[HSE06 hybrid DFT] Ga4NPAs2 (#38), silicon incorporated on the arsenic sublattice, 1 in 8: substitution energy E_sub = 1.74 eV
[BEEF-vdW] Ga3In5As8 (#146), silicon incorporated on the gallium sublattice, 1 in 6 (remark: doubtful: it includes the strain energy of another functional's geometry): substitution energy E_sub = 0.99 eV
[r²SCAN+rVV10] CaBaTe4 (#125), sodium incorporated on the calcium sublattice, 1 in 8: substitution energy E_sub = 1.93 eV
[DFT-LDA] Ga2Te5 (#87), lead incorporated on the gallium sublattice, 1 in 16 (remark: doubtful: it includes the strain energy of another functional's geometry): substitution energy E_sub = 1.03 eV
[MACE-MPA-0 (machine-learned potential)] Sn5Te6 (#12), selenium incorporated on the tellurium sublattice (site 1 of 2), 1 in 18: substitution energy E_sub = -0.22 eV
[DFT (PBEsol)] Ag3SrSe3 (#148), bismuth incorporated on the silver sublattice, 1 in 12: substitution energy E_sub = -0.63 eV
[PBEsol+D3(BJ)] Ca3SiO (#74), indium incorporated on the calcium sublattice (11-fold site), 1 in 18 (remark: doubtful: it includes the strain energy of another functional's geometry): substitution energy E_sub = 2.27 eV
[vdW-DF-cx] Ba2Au4ZnGa3 (C222), Si substituting for Ga (4-fold site), 1 in 9 (remark: doubtful: it includes the strain energy of another functional's geometry): substitution energy E_sub = 0.09 eV
[DFT (PBEsol)] Sc4Ni2ZnGa (R-3m), Li substituting for Ni, 1 in 8: substitution energy E_sub = 0.83 eV
[r2SCAN meta-GGA] YNi3Zn2 (Cmmm), Hf substituting for Y, 1 in 6: substitution energy E_sub = 0.55 eV
[DFT (PBEsol)] t-HfO2, iron incorporated on the hafnium sublattice, 1 in 16: substitution energy E_sub = 8.09 eV
[DFT (PBEsol)] Al13Ba7 (#164), lanthanum incorporated on the barium sublattice (site 2 of 4), 1 in 14: substitution energy E_sub = -0.57 eV
[r2SCAN meta-GGA] Al6PtY2Ge4 (#166), arsenic incorporated on the germanium sublattice (7-fold site), 1 in 16 (remark: doubtful): substitution energy E_sub = -0.38 eV
[DFT (PBEsol)] GaBiO3 (#148), sulfur incorporated on the oxygen sublattice, 1 in 24: substitution energy E_sub = 2.18 eV
[r2SCAN meta-GGA] Hf5Si3 (P63/mcm), Ni substituting for Si, 1 in 12: substitution energy E_sub = 1.58 eV
[r²SCAN+D4] Hg2Cd3SeTe4 (#160), arsenic incorporated on the tellurium sublattice (next to 1 Cd and 3 Hg), 1 in 16 (remark: doubtful: it includes the strain energy of another functional's geometry): substitution energy E_sub = 1.01 eV
[MS0] SnAuPt4 (#11), aluminum incorporated on the platinum sublattice (next to 1 Au, 10 Pt and 1 Sn), 1 in 16 (remark: doubtful: it includes the strain energy of another functional's geometry): substitution energy E_sub = -2.41 eV
[PET-MAD-S 1.6 (machine-learned potential)] AuPd (#12), zinc incorporated on the gold sublattice, 1 in 18: substitution energy E_sub = -1.10 eV
[HSE06 hybrid DFT] chalcopyrite AlCuSe2, boron incorporated on the aluminum sublattice, 1 in 8: substitution energy E_sub = 2.64 eV
[r²SCAN+D3(BJ)-ATM] MoW4S10 (#160), phosphorus incorporated on the sulfur sublattice (site 5 of 10), 1 in 30: substitution energy E_sub = 1.90 eV
[HSE06 hybrid DFT] UN2 (Fm-3m), O substituting for N, 1 in 32 (remark: doubtful: it includes the strain energy of another functional's geometry): substitution energy E_sub = -2.97 eV
[r2SCAN meta-GGA] Sn2Pd3Mg2 (#160), lithium incorporated on the palladium sublattice (site 2 of 3), 1 in 12: substitution energy E_sub = 0.94 eV
[HSE06 hybrid DFT] PtSn3S7Te (#160), aluminum incorporated on the tin sublattice, 1 in 6 (remark: doubtful: it includes the strain energy of another functional's geometry): substitution energy E_sub = -0.86 eV
[PET-OMat-S (machine-learned potential)] Al4InPAs4 (#160), germanium incorporated on the arsenic sublattice (site 3 of 4), 1 in 16: substitution energy E_sub = 1.53 eV